Relaxed structures from a DFT study of interstitial N at the threading edge (a-type) dislocation in AlN (P63mc)

They can include metastable forms and reference structures, such as a clean host or a free molecule. Learned potentials proposed many of the starting structures, and made any amorphous part.

The defect in the dipole's cell (Al340N341, net moment 1 μB), relaxed in r2SCAN:
681
Lattice="26.4386 0 -0.0002 1.6211 26.9622 -0.0001 0 0 9.9566" pbc="T T T"
Al 26.595 13.78 -0.001
Al 25.075 16.41 0.008
Al 1.527 16.681 0.005
Al 4.471 16.874 -0.001
Al 26.32 19.326 0.023
Al 2.852 19.515 0.009
Al 27.401 22.082 0.013
Al 4.182 22.235 0
Al 25.54 24.598 0.001
Al 23.528 18.943 0.076
Al 24.229 21.909 0.059
N 8.979 9.059 1.821
N 22.189 16.245 1.846
N 20.914 19.127 1.782
N 18.058 19.368 1.845
N 20.347 21.85 1.815
N 18.924 0.192 1.894
N 22.192 0.169 1.901
N 15.62 0.342 1.892
N 25.494 0.272 1.904
N 2.379 0.433 1.901
N 12.295 0.543 1.894
N 5.701 0.597 1.9
N 8.997 0.656 1.898
N 20.571 2.826 1.894
N 23.809 2.843 1.897
N 0.646 2.947 1.899
N 17.328 2.897 1.893
N 3.963 3.112 1.9
N 14.036 3.058 1.894
N 7.326 3.308 1.901
N 10.681 3.281 1.898
N 19.009 5.518 1.89
N 22.189 5.487 1.891
N 25.379 5.534 1.895
N 15.807 5.63 1.894
N 2.168 5.66 1.901
N 12.531 5.838 1.902
N 5.466 5.876 1.908
N 8.984 6.245 1.931
N 20.658 8.191 1.882
N 23.723 8.194 1.885
N 17.614 8.281 1.88
N 26.775 8.292 1.887
N 3.333 8.48 1.883
N 14.625 8.457 1.877
N 11.749 8.73 1.855
N 6.203 8.766 1.857
N 22.189 10.89 1.875
N 19.208 10.954 1.872
N 25.173 10.957 1.881
N 1.679 11.143 1.884
N 16.267 11.134 1.872
N 4.582 11.387 1.876
N 13.365 11.367 1.868
N 7.482 11.625 1.859
N 10.476 11.616 1.856
N 20.714 13.614 1.861
N 23.663 13.612 1.873
N 17.802 13.812 1.866
N 26.579 13.807 1.886
N 3.049 14.042 1.885
N 14.893 14.036 1.868
N 5.98 14.245 1.875
N 11.969 14.239 1.867
N 8.977 14.312 1.869
N 19.325 16.472 1.854
N 25.058 16.453 1.889
N 1.515 16.704 1.894
N 16.424 16.71 1.86
N 4.462 16.89 1.886
N 13.481 16.892 1.868
N 7.464 16.987 1.879
N 10.485 16.987 1.873
N 23.514 19.081 1.915
N 26.322 19.348 1.907
N 2.854 19.524 1.897
N 15.086 19.538 1.865
N 5.898 19.636 1.889
N 12.047 19.644 1.875
N 8.975 19.678 1.882
Al 22.264 20.653 1.925
N 16.995 22.091 1.879
N 27.375 22.057 1.922
N 4.179 22.218 1.903
N 13.761 22.25 1.882
N 7.382 22.311 1.893
N 10.569 22.323 1.887
N 22.183 24.439 1.9
N 18.83 24.584 1.887
N 25.529 24.554 1.915
N 2.422 24.73 1.907
N 15.501 24.795 1.886
N 5.717 24.885 1.9
N 12.226 24.935 1.89
N 8.978 24.964 1.895
N 24.083 21.851 1.951
Al 19.417 18.27 2.43
Al 18.59 21.112 2.421
Al 20.481 23.634 2.432
Al 18.938 2.002 2.471
Al 22.19 1.978 2.475
Al 15.654 2.146 2.47
Al 25.466 2.07 2.479
Al 2.335 2.226 2.48
Al 5.672 2.402 2.477
Al 12.327 2.35 2.471
Al 8.999 2.471 2.474
Al 20.591 4.625 2.476
Al 23.792 4.641 2.478
Al 0.581 4.74 2.481
Al 17.385 4.696 2.474
Al 3.856 4.9 2.483
Al 14.133 4.853 2.476
Al 7.226 5.103 2.497
Al 10.791 5.071 2.5
Al 19.106 7.315 2.478
Al 22.191 7.282 2.48
Al 25.281 7.329 2.483
Al 16.051 7.425 2.478
Al 1.908 7.451 2.486
Al 4.901 7.639 2.487
Al 13.06 7.609 2.481
Al 7.715 7.943 2.494
Al 10.225 7.914 2.487
Al 20.68 9.981 2.477
Al 23.699 9.984 2.482
Al 17.684 10.076 2.475
Al 26.7 10.086 2.485
Al 3.214 10.277 2.483
Al 14.737 10.258 2.473
Al 6.112 10.538 2.477
Al 11.837 10.511 2.47
Al 8.976 10.758 2.472
Al 19.207 12.738 2.47
Al 22.187 12.667 2.477
Al 25.17 12.738 2.485
Al 1.664 12.937 2.486
Al 16.28 12.933 2.468
Al 4.576 13.174 2.482
Al 13.37 13.159 2.469
Al 7.494 13.376 2.479
Al 10.457 13.368 2.475
Al 20.701 15.376 2.467
Al 23.671 15.373 2.486
Al 17.803 15.607 2.46
Al 26.578 15.594 2.494
Al 3.044 15.834 2.488
Al 14.899 15.832 2.464
Al 5.987 16.019 2.483
Al 11.959 16.015 2.472
Al 8.975 16.082 2.477
Al 22.18 17.974 2.468
Al 24.993 18.227 2.523
Al 1.426 18.497 2.498
Al 16.52 18.507 2.455
Al 4.407 18.675 2.488
Al 13.537 18.679 2.465
Al 7.447 18.768 2.479
Al 10.503 18.769 2.473
Al 25.799 21.087 2.507
Al 2.611 21.297 2.488
Al 15.326 21.315 2.453
Al 5.806 21.418 2.48
Al 12.142 21.429 2.465
Al 8.978 21.463 2.473
Al 23.886 23.636 2.489
Al 27.242 23.842 2.487
Al 17.114 23.88 2.453
Al 4.105 24.004 2.481
Al 13.831 24.04 2.463
Al 7.364 24.101 2.476
Al 10.594 24.114 2.47
Al 22.175 26.269 2.468
Al 18.867 26.393 2.463
Al 25.484 26.357 2.482
Al 2.372 26.521 2.481
Al 15.541 26.595 2.464
Al 5.691 26.679 2.477
Al 12.246 26.736 2.469
Al 8.979 26.765 2.473
N 7.684 7.847 4.344
N 10.258 7.828 4.342
N 8.975 10.728 4.329
N 20.69 15.348 4.343
N 17.79 15.58 4.346
N 22.18 17.922 4.312
N 19.403 18.227 4.309
N 16.521 18.489 4.348
N 18.936 2.023 4.383
N 22.192 1.998 4.387
N 25.467 2.093 4.388
N 15.651 2.171 4.382
N 2.336 2.254 4.389
N 5.675 2.429 4.392
N 12.321 2.377 4.387
N 8.998 2.495 4.39
N 20.593 4.637 4.38
N 17.388 4.71 4.379
N 23.792 4.655 4.382
N 0.577 4.757 4.385
N 3.85 4.921 4.389
N 14.136 4.872 4.383
N 7.237 5.132 4.395
N 10.77 5.107 4.391
N 19.111 7.312 4.37
N 22.191 7.283 4.373
N 25.276 7.329 4.375
N 1.892 7.443 4.373
N 16.065 7.415 4.367
N 4.867 7.614 4.366
N 13.091 7.583 4.361
N 20.678 9.971 4.365
N 23.702 9.975 4.369
N 17.678 10.06 4.362
N 26.706 10.072 4.372
N 14.731 10.236 4.362
N 3.218 10.257 4.371
N 6.115 10.509 4.357
N 11.832 10.482 4.353
N 19.194 12.717 4.355
N 22.187 12.651 4.361
N 25.182 12.72 4.37
N 1.677 12.918 4.375
N 16.265 12.91 4.357
N 13.355 13.136 4.358
N 4.588 13.153 4.369
N 10.447 13.348 4.351
N 7.5 13.356 4.355
N 23.68 15.347 4.361
N 26.583 15.577 4.38
N 3.05 15.817 4.378
N 14.887 15.811 4.355
N 5.992 16.006 4.369
N 11.95 15.999 4.358
N 8.973 16.071 4.362
N 24.965 18.208 4.393
N 1.406 18.483 4.391
N 4.4 18.668 4.383
N 13.538 18.669 4.36
N 7.444 18.765 4.374
N 10.502 18.765 4.367
N 18.599 21.116 4.355
N 25.754 21.092 4.435
N 2.591 21.305 4.403
N 15.336 21.321 4.367
N 5.8 21.428 4.388
N 12.147 21.436 4.373
N 8.977 21.472 4.379
N 20.477 23.672 4.363
N 23.863 23.659 4.411
N 17.114 23.904 4.369
N 27.232 23.865 4.403
N 4.103 24.026 4.394
N 7.364 24.12 4.386
N 10.594 24.131 4.379
N 13.831 24.059 4.374
N 22.173 26.295 4.389
N 18.863 26.421 4.379
N 25.482 26.378 4.396
N 2.372 26.549 4.393
N 15.536 26.622 4.379
N 5.693 26.707 4.391
N 8.98 26.788 4.386
N 12.243 26.759 4.382
Al 12.541 5.844 4.937
Al 5.45 5.884 4.941
Al 8.977 6.302 4.861
Al 8.978 8.999 4.942
Al 19.316 16.442 4.94
Al 18.083 19.344 4.938
N 22.143 20.734 4.861
Al 17.003 22.107 4.939
Al 18.826 24.609 4.945
Al 18.919 0.218 4.957
Al 22.192 0.194 4.965
Al 25.495 0.299 4.969
Al 15.615 0.368 4.954
Al 2.38 0.462 4.968
Al 5.703 0.621 4.963
Al 12.292 0.567 4.955
Al 8.996 0.676 4.958
Al 20.571 2.844 4.961
Al 17.327 2.917 4.958
Al 23.81 2.864 4.964
Al 0.645 2.972 4.965
Al 3.961 3.138 4.962
Al 14.034 3.082 4.955
Al 7.326 3.332 4.954
Al 10.679 3.308 4.95
Al 19.013 5.527 4.959
Al 22.19 5.497 4.963
Al 25.375 5.546 4.963
Al 15.816 5.638 4.954
Al 2.157 5.672 4.959
Al 20.659 8.187 4.964
Al 23.722 8.192 4.967
Al 17.616 8.272 4.962
Al 26.772 8.286 4.969
Al 14.63 8.44 4.961
Al 3.326 8.465 4.969
Al 6.207 8.729 4.958
Al 11.745 8.695 4.953
Al 19.2 10.939 4.963
Al 22.188 10.878 4.968
Al 25.179 10.943 4.973
Al 1.688 11.125 4.972
Al 16.257 11.114 4.959
Al 13.353 11.343 4.959
Al 4.594 11.364 4.968
Al 7.492 11.596 4.963
Al 10.463 11.586 4.959
Al 20.704 13.593 4.963
Al 23.668 13.592 4.975
Al 17.787 13.788 4.954
Al 26.59 13.787 4.977
Al 3.064 14.021 4.974
Al 14.877 14.013 4.956
Al 5.993 14.225 4.97
Al 11.955 14.218 4.96
Al 8.976 14.296 4.963
Al 22.183 16.217 4.969
Al 25.054 16.428 4.991
Al 1.518 16.684 4.985
Al 16.416 16.689 4.951
Al 4.467 16.875 4.978
Al 13.474 16.875 4.958
Al 7.465 16.977 4.97
Al 10.482 16.977 4.964
Al 20.916 19.04 4.974
Al 23.437 19.031 5.026
Al 26.281 19.327 5.012
Al 2.835 19.514 4.988
Al 15.098 19.527 4.953
Al 5.892 19.633 4.976
Al 12.051 19.64 4.961
Al 8.974 19.677 4.968
Al 20.331 21.889 4.975
Al 27.352 22.076 4.992
Al 4.17 22.232 4.978
Al 7.38 22.323 4.969
Al 10.571 22.334 4.961
Al 13.767 22.26 4.953
Al 22.171 24.473 4.965
Al 25.521 24.574 4.982
Al 2.418 24.756 4.976
Al 15.5 24.817 4.952
Al 5.717 24.907 4.97
Al 8.979 24.983 4.963
Al 12.226 24.953 4.957
Al 23.996 21.875 5.052
N 11.748 8.73 6.833
N 6.202 8.766 6.835
N 8.979 9.059 6.799
N 19.207 10.952 6.85
N 16.266 11.131 6.85
N 13.364 11.367 6.846
N 7.481 11.625 6.837
N 10.475 11.616 6.834
N 20.711 13.609 6.841
N 17.797 13.803 6.842
N 14.891 14.034 6.846
N 11.968 14.238 6.845
N 8.976 14.312 6.847
N 22.182 16.239 6.831
N 19.308 16.45 6.822
N 16.417 16.707 6.841
N 13.477 16.892 6.846
N 20.848 19.06 6.812
N 18.032 19.363 6.82
N 15.073 19.539 6.841
N 20.247 21.872 6.843
N 16.971 22.097 6.843
N 18.922 0.194 6.874
N 22.19 0.169 6.88
N 15.617 0.346 6.869
N 25.494 0.273 6.881
N 2.378 0.433 6.88
N 12.294 0.544 6.872
N 5.701 0.597 6.878
N 8.996 0.656 6.876
N 20.571 2.826 6.872
N 23.809 2.843 6.876
N 0.646 2.948 6.877
N 17.328 2.898 6.871
N 3.963 3.112 6.878
N 14.035 3.059 6.872
N 7.326 3.308 6.879
N 10.68 3.281 6.876
N 19.009 5.518 6.869
N 22.189 5.487 6.87
N 25.379 5.534 6.873
N 15.806 5.63 6.872
N 2.168 5.66 6.879
N 12.53 5.838 6.88
N 5.466 5.876 6.886
N 8.985 6.245 6.909
N 20.658 8.19 6.86
N 23.723 8.194 6.864
N 17.614 8.28 6.858
N 26.775 8.292 6.866
N 3.333 8.48 6.862
N 14.624 8.456 6.855
N 22.189 10.889 6.854
N 25.173 10.957 6.86
N 1.678 11.143 6.862
N 4.582 11.388 6.854
N 23.662 13.611 6.852
N 26.577 13.809 6.864
N 3.049 14.043 6.863
N 5.98 14.245 6.853
N 25.051 16.457 6.869
N 1.512 16.705 6.873
N 4.46 16.89 6.864
N 7.462 16.987 6.857
N 10.483 16.987 6.851
N 23.468 19.108 6.869
N 26.31 19.351 6.887
N 2.848 19.522 6.875
N 5.896 19.635 6.867
N 12.042 19.645 6.852
N 8.972 19.678 6.86
N 24.042 21.851 6.926
N 27.37 22.059 6.892
N 4.176 22.218 6.879
N 7.381 22.311 6.871
N 10.566 22.324 6.864
N 13.754 22.252 6.856
N 22.168 24.438 6.887
N 18.818 24.596 6.861
N 25.525 24.555 6.894
N 2.42 24.73 6.885
N 15.496 24.798 6.863
N 5.716 24.885 6.878
N 12.224 24.936 6.868
N 8.977 24.965 6.873
Al 22.03 20.648 7.025
Al 18.937 2.003 7.45
Al 15.652 2.148 7.448
Al 12.326 2.352 7.449
Al 11.836 10.511 7.449
Al 19.204 12.734 7.448
Al 16.276 12.928 7.446
Al 13.368 13.158 7.447
Al 20.692 15.373 7.442
Al 17.792 15.593 7.436
Al 14.892 15.83 7.443
Al 22.175 17.972 7.447
Al 19.36 18.23 7.415
Al 16.498 18.506 7.432
Al 13.529 18.678 7.443
Al 18.53 21.115 7.392
Al 15.311 21.318 7.427
Al 12.138 21.429 7.442
Al 20.447 23.651 7.423
Al 17.106 23.883 7.428
Al 13.827 24.042 7.44
Al 10.592 24.115 7.448
Al 22.171 26.269 7.449
Al 18.861 26.4 7.439
Al 15.539 26.598 7.442
Al 12.245 26.737 7.446
Al 22.189 1.977 7.454
Al 25.466 2.07 7.457
Al 2.335 2.226 7.457
Al 5.672 2.402 7.455
Al 8.999 2.472 7.452
Al 20.591 4.625 7.454
Al 23.792 4.641 7.457
Al 0.581 4.74 7.459
Al 17.385 4.697 7.452
Al 3.856 4.9 7.461
Al 14.132 4.854 7.454
Al 7.226 5.103 7.476
Al 10.791 5.072 7.478
Al 19.106 7.315 7.456
Al 22.191 7.282 7.458
Al 25.281 7.329 7.461
Al 16.051 7.424 7.457
Al 1.907 7.451 7.465
Al 4.9 7.64 7.465
Al 13.06 7.608 7.459
Al 7.714 7.943 7.472
Al 10.225 7.914 7.466
Al 20.68 9.98 7.455
Al 23.699 9.984 7.46
Al 17.683 10.075 7.453
Al 26.7 10.086 7.463
Al 3.213 10.277 7.461
Al 14.736 10.256 7.451
Al 6.111 10.539 7.455
Al 8.976 10.758 7.45
Al 22.186 12.666 7.455
Al 25.17 12.738 7.463
Al 1.663 12.938 7.463
Al 4.575 13.174 7.46
Al 7.494 13.376 7.457
Al 10.456 13.368 7.453
Al 23.669 15.372 7.462
Al 26.573 15.598 7.469
Al 3.042 15.835 7.466
Al 5.986 16.019 7.461
Al 11.956 16.014 7.45
Al 8.973 16.082 7.456
Al 24.957 18.244 7.47
Al 1.416 18.498 7.476
Al 4.404 18.675 7.465
Al 7.445 18.768 7.457
Al 10.499 18.769 7.45
Al 25.78 21.098 7.452
Al 2.607 21.298 7.46
Al 5.805 21.418 7.456
Al 8.976 21.463 7.45
Al 23.882 23.628 7.464
Al 27.239 23.842 7.462
Al 4.105 24.004 7.458
Al 7.363 24.101 7.453
Al 25.484 26.357 7.456
Al 2.372 26.521 7.458
Al 5.691 26.679 7.455
Al 8.979 26.765 7.451
N 21.6 20.753 9.046
N 19.111 7.312 9.348
N 16.065 7.414 9.345
N 4.868 7.614 9.344
N 13.09 7.583 9.339
N 7.684 7.847 9.322
N 10.258 7.828 9.32
N 20.678 9.971 9.343
N 23.701 9.975 9.348
N 17.678 10.059 9.341
N 14.73 10.234 9.34
N 3.219 10.256 9.349
N 6.115 10.509 9.335
N 11.831 10.482 9.331
N 8.975 10.727 9.308
N 19.194 12.717 9.334
N 22.187 12.653 9.34
N 25.182 12.72 9.348
N 16.261 12.905 9.336
N 13.353 13.134 9.336
N 4.589 13.152 9.347
N 10.447 13.347 9.329
N 7.5 13.355 9.333
N 20.687 15.353 9.321
N 23.682 15.351 9.34
N 17.777 15.566 9.325
N 14.879 15.807 9.333
N 5.995 16.004 9.347
N 11.947 15.998 9.336
N 8.973 16.07 9.34
N 22.193 17.945 9.305
N 19.337 18.187 9.293
N 16.493 18.484 9.325
N 13.526 18.668 9.338
N 10.498 18.764 9.345
N 18.481 21.116 9.33
N 15.307 21.322 9.345
N 20.443 23.69 9.346
N 17.101 23.908 9.349
N 18.937 2.022 9.361
N 22.191 1.998 9.365
N 25.468 2.097 9.366
N 15.649 2.174 9.36
N 2.337 2.256 9.368
N 5.676 2.43 9.37
N 12.32 2.379 9.365
N 8.998 2.495 9.368
N 20.593 4.637 9.358
N 17.388 4.71 9.358
N 23.792 4.656 9.36
N 0.577 4.758 9.363
N 3.851 4.922 9.367
N 14.136 4.873 9.362
N 7.237 5.133 9.373
N 10.77 5.107 9.369
N 22.191 7.283 9.351
N 25.276 7.329 9.353
N 1.892 7.443 9.352
N 26.706 10.072 9.35
N 1.68 12.914 9.352
N 26.597 15.565 9.356
N 3.057 15.814 9.356
N 25.019 18.183 9.351
N 1.431 18.478 9.368
N 4.41 18.667 9.36
N 7.447 18.765 9.352
N 25.855 21.1 9.394
N 2.617 21.306 9.378
N 5.806 21.428 9.365
N 12.139 21.436 9.351
N 8.977 21.472 9.357
N 23.899 23.666 9.391
N 27.246 23.872 9.382
N 4.107 24.029 9.372
N 7.365 24.121 9.364
N 10.593 24.132 9.358
N 13.826 24.061 9.353
N 22.174 26.287 9.369
N 18.857 26.43 9.357
N 25.489 26.39 9.372
N 2.376 26.554 9.371
N 15.533 26.626 9.358
N 5.695 26.708 9.369
N 8.98 26.789 9.364
N 12.242 26.761 9.361
Al 8.977 6.302 9.839
Al 18.92 0.216 9.935
Al 22.193 0.194 9.943
Al 25.499 0.305 9.947
Al 15.612 0.373 9.933
Al 2.382 0.465 9.946
Al 5.703 0.623 9.941
Al 12.29 0.569 9.934
Al 8.996 0.677 9.936
Al 20.571 2.844 9.94
Al 17.327 2.917 9.936
Al 23.81 2.865 9.942
Al 0.646 2.974 9.943
Al 3.962 3.139 9.94
Al 14.034 3.083 9.933
Al 7.326 3.333 9.932
Al 10.679 3.309 9.929
Al 19.014 5.527 9.938
Al 22.189 5.497 9.941
Al 25.375 5.546 9.941
Al 15.816 5.638 9.932
Al 2.158 5.672 9.938
Al 12.541 5.845 9.916
Al 5.451 5.884 9.919
Al 20.659 8.188 9.942
Al 23.722 8.192 9.945
Al 17.616 8.272 9.94
Al 26.772 8.286 9.947
Al 14.63 8.439 9.939
Al 3.326 8.464 9.947
Al 6.207 8.729 9.936
Al 11.745 8.695 9.932
Al 8.978 8.999 9.92
Al 19.2 10.939 9.941
Al 22.188 10.879 9.946
Al 16.256 11.111 9.938
Al 13.352 11.342 9.937
Al 4.595 11.363 9.946
Al 7.492 11.596 9.941
Al 10.463 11.586 9.938
Al 20.704 13.594 9.941
Al 17.782 13.781 9.935
Al 14.875 14.011 9.934
Al 5.994 14.224 9.948
Al 11.954 14.217 9.939
Al 8.976 14.295 9.942
Al 22.182 16.221 9.945
Al 19.297 16.42 9.931
Al 16.408 16.684 9.928
Al 13.47 16.874 9.937
Al 7.467 16.977 9.948
Al 10.48 16.976 9.942
Al 20.842 18.995 9.891
Al 18.041 19.34 9.922
Al 15.08 19.528 9.933
Al 12.045 19.641 9.94
Al 8.974 19.678 9.946
N 22.66 20.744 9.942
Al 20.141 21.902 9.887
Al 16.954 22.112 9.928
Al 7.383 22.324 9.947
Al 10.568 22.335 9.94
Al 13.753 22.263 9.934
Al 22.175 24.46 9.94
Al 18.809 24.627 9.93
Al 15.493 24.823 9.93
Al 5.72 24.909 9.948
Al 8.979 24.984 9.942
Al 12.223 24.955 9.936
Al 25.179 10.943 9.951
Al 1.689 11.122 9.95
Al 23.668 13.593 9.953
Al 3.066 14.019 9.952
Al 5.898 19.634 9.954
Al 2.426 24.763 9.954
